| formula | space group | system | method | remark | result |
|---|---|---|---|---|---|
| orthorhombic CuRbO2 | Cmcm, #63 | - | DFT-r2SCAN | - | highest polar longitudinal frequency 719 cm-1 |
| cubic AlPt2Sc | Fm-3m, #225 | - | DFT-r2SCAN | has imaginary modes | most imaginary phonon frequency -43 cm-1; highest phonon frequency 326 cm-1 |
| trigonal TiNa2F6 | P321, #150 | 300 K | DFT-r2SCAN | - | lattice thermal conductivity (a) 1.2 W/(m K); lattice thermal conductivity (b) 1.2 W/(m K); lattice thermal conductivity (c) 1.0 W/(m K) |
| monoclinic Ag2YSbSe4 | P2/m, #10 | - | DFT-r2SCAN | - | highest polar longitudinal frequency 202 cm-1 |